Compound; Case; Method; Remark; Initial-state O 1s core-level binding energy shift relative to the O average in the defect-free film [eV]; Defect-induced initial-state shift in the O 1s binding energy of the same atom [eV]
InGaZnO₄ quenched into the amorphous state at 3 K ps⁻¹; "O atom (bonded to 1 In, 1 Ga and 2 Zn; to 1 In, 1 Ga and 1 Zn without the defect; 3.87 Å from the defect) at an O vacancy holding two H (charge +2; as one H on metal and a hydroxyl; the missing O was bonded to 2 In, 1 Ga and 1 Zn; nearest metals Ga at 1.9 Å, Zn at 2.1 Å, In at 2.3 Å, In at 2.5 Å and Zn at 3.3 Å)"; r2SCAN; "not checked against measurements; a learned potential made the glass; without the cell's charged background, about 0.2 eV higher per unit of positive charge; with the core hole its sign may differ"; -0.58; 0.07
amorphous InGaO_x (In/Ga = 1/1); "O atom (bonded to 2 In and 1 Ga; 3.68 Å from the defect) at an O vacancy holding two H (charge +2; as one H on metal and a hydroxyl; the missing O was bonded to 1 In and 2 Ga; nearest metals In at 2.0 Å, Ga at 2.2 Å, Ga at 2.2 Å, Ga at 3.2 Å and In at 3.3 Å)"; r2SCAN; "not checked against measurements; a learned potential made the glass; the structure isn't a minimum in HSE06; without the cell's charged background, about 0.2 eV higher per unit of positive charge; with the core hole its sign may differ"; -0.30; -0.15
amorphous oxide with a metal composition of In:Ga:Zn = 1:1:2; "O atom (bonded to 1 In, 1 Ga and 1 Zn; to 2 In, 1 Ga and 1 Zn without the defect; 2.19 Å from the defect) at an O vacancy (charge +2; the missing O was bonded to 1 In, 1 Ga and 2 Zn; nearest metals Zn at 1.7 Å, In at 2.3 Å, Ga at 2.5 Å, Zn at 3.1 Å and Zn at 3.3 Å)"; r2SCAN; "not checked against measurements; a learned potential made the glass; includes a lasting rearrangement of the glass; without the cell's charged background, about 0.2 eV higher per unit of positive charge; with the core hole its sign may differ"; 0.34; 0.56